1. Mo thermal ALD on Mo(110) with MoI4 as the precursor and Si2H6 as the co-reactant, doses: 10 Pa for 2 s then 100 Pa for 10 s, with 5 s purges: a mean-field microkinetic model on rev-vdW-DF2 (worse than guessing on published processes) (remark: this model missed its lab check; by-products leave only because the model's crowding weakens their binding; self-limited growth, with solid Mo5Si3 favoured) net Mo GPC at 200 °C 8.2 atoms/nm²